Simulation summary

Task: estimate the DFT-PBEsol result for Al substituting for Zn in Zr2PtZn [P4mm] (12.5% Al).
Answer: average DOS within approximately ±0.4 eV of the Fermi level 0.592 states/eV per atom

Q: What does DFT-PBE give for the neutral Al vacancy (VAl) (next to 4 Cu and 4 Ru) in Al$_{4}$CuIrRu$_{2}$ [Pmmm] (cell size N$_{atoms}$ = 32)?
A: The average DOS within approximately ±0.4 eV of the Fermi level is 0.276 states/eV per atom.